Calculated properties

- Pt3GaO8 (platinum gallium oxide) in R-3m, Ga-site Si (Si_Ga), 1 in 4: PET-OMat-S (machine-learned potential) (remark: doubtful: it includes the strain energy of another functional's geometry) energy of substitution -3.2 eV
- diniobium carbide (Nb2C) in P-3m1, Nb-site Al (Al_Nb), 1 in 18: MACE-MPA-0 (machine-learned potential) energy of substitution 1.4 eV
- BaCoSi2 (barium cobalt silicide) in Pmmn, Ba-site Sr (Sr_Ba), 1 in 8: r2SCAN energy of substitution 0.1 eV
- Y3Sc4N7 (yttrium scandium nitride) in R-3m, Y-site Zr (Zr_Y) (site 1 of 2), 1 in 9: SevenNet-0 (machine-learned potential) energy of substitution -0.4 eV
- TiMoAl4 intermetallic in I-4m2, Mo-site Mn (Mn_Mo), 1 in 4: MACE-MPA-0 (machine-learned potential) energy of substitution -0.2 eV
- Nb3MoAl2C2 (niobium molybdenum aluminum carbide) in P3m1, Nb-site vanadium (site 1 of 3), 1 in 12: rev-vdW-DF2 (remark: doubtful: it includes the strain energy of another functional's geometry) energy of substitution 0.2 eV
- Ag2CuSnSe4 in I-4, Co substituting for Cu, 1 in 4: PET-OMat-S (machine-learned potential) energy of substitution 0.0 eV
- MgCoGe (magnesium cobalt germanide) in P4/nmm, Co-site Rh (Rh_Co), 1 in 8: r2SCAN energy of substitution -0.9 eV
- SrScSb (strontium scandium antimonide) in I4/mmm, Sc-site Zr (Zr_Sc), 1 in 10: PBEsol (remark: doubtful: the cells may be in different spin or electronic states, so their differences needn't come from the stated change) energy of substitution 0.4 eV
- CV2 in P-3m1, vanadium-site Sn (Sn_V), 1 in 18: PBEsol energy of substitution 3.0 eV
- MgLaPt4Al2 intermetallic in R-3m, Al-site Si (Si_Al), 1 in 8: TM (remark: doubtful: it includes the strain energy of another functional's geometry) energy of substitution 0.3 eV
- Hf5Ge3 in P63/mcm, Co substituting for Ge, 1 in 12: HSE06 (remark: doubtful) energy of substitution 2.5 eV
- TaCoCuAl intermetallic in P4mm, Co-site Ir (Ir_Co), 1 in 8: r2SCAN+rVV10 energy of substitution -1.0 eV
- KSr2InBr6 (potassium strontium indium bromide) in R3, Br-site I (I_Br) (site 1 of 2), 1 in 18: PBEsol energy of substitution 0.5 eV
- SrZn2Al6 intermetallic in P4/mmm, Sr-site Ba (Ba_Sr), 1 in 4: PET-MAD-S 1.6 (machine-learned potential) energy of substitution 0.3 eV
- GaAlPAs in P3m1, P-site Te (Te_P), 1 in 9: r2SCAN+rVV10 (remark: doubtful: it includes the strain energy of another functional's geometry) energy of substitution 1.5 eV
- Sr2AlBiO6 (strontium aluminum bismuth oxide) in P2_1/c, Al-site Sn (Sn_Al), 1 in 4: SG4 (remark: doubtful: it includes the strain energy of another functional's geometry) energy of substitution 3.0 eV
- La6As3TeSe2 in P-1, Se-site Cl (Cl_Se), 1 in 6: LDA (remark: doubtful: it includes the strain energy of another functional's geometry) energy of substitution 0.2 eV
- hexagonal yttrium indium oxide in P6_3cm, Y-site Gd (Gd_Y) (site 2 of 2), 1 in 6: PBEsol energy of substitution 0.2 eV
- Mg2SnSiN4 in I-4, Si-site Al (Al_Si), under -1.5% of biaxial strain in the (001) plane, 1 in 4: r2SCAN+D3(BJ)-ATM (remark: doubtful: it includes the strain energy of another functional's geometry) energy of substitution 2.3 eV
- KAs2 (potassium arsenide) in C2/m, K-site Ba (Ba_K), 1 in 12: r2SCAN energy of substitution -0.3 eV
- YPt3P (yttrium platinum phosphide) in Pm, P-site Se (Se_P), 1 in 6: PET-MAD-S 1.6 (machine-learned potential) energy of substitution 1.8 eV
- MgZr3N (magnesium zirconium nitride) in Cmcm, Zr-site Ta (Ta_Zr) (15-fold site), 1 in 18: PBEsol energy of substitution 0.8 eV
- Au6Sn2Bi intermetallic in C2/c, Bi-site Mn (Mn_Bi), 1 in 4: MACE-MPA-0 (machine-learned potential) energy of substitution 0.2 eV
- SnGeTe2, Te-site S (S_Te) (5-fold site) in a sheet, 1 in 18: HSE06 (remark: doubtful: it includes the strain energy of another functional's geometry) energy of substitution -0.4 eV
- SrReO3 (strontium rhenium oxide) in C2/m, Re-site Nb (Nb_Re), 1 in 6: HSE06 energy of substitution -2.4 eV
- NbSiSe in P4/nmm, Si-site As (As_Si), 1 in 8: rev-vdW-DF2 (remark: doubtful: it includes the strain energy of another functional's geometry) energy of substitution 0.8 eV
- SrPt2Cd4 intermetallic in P4_2/mnm, Pt-site Ir (Ir_Pt), 1 in 8: HSE06 energy of substitution 1.5 eV
- Ir2Pt intermetallic in Cmcm, Pt-site Ni (Ni_Pt), 1 in 12: r2SCAN energy of substitution -0.1 eV
- Ge7S3SeTe3 in P1, Ge-site Al (Al_Ge) (next to 1 S and 2 Se), 1 in 14: LDA (remark: doubtful: it includes the strain energy of another functional's geometry) energy of substitution -0.4 eV
- Cu2HgSnS3Te in Cm, S-site As (As_S) (site 2 of 2), 1 in 12: r2SCAN energy of substitution 1.0 eV
- Pb8SSe3Te4 in R-3m, Se-site Sb (Sb_Se), 1 in 6: BLYP (remark: doubtful: it includes the strain energy of another functional's geometry) energy of substitution 2.0 eV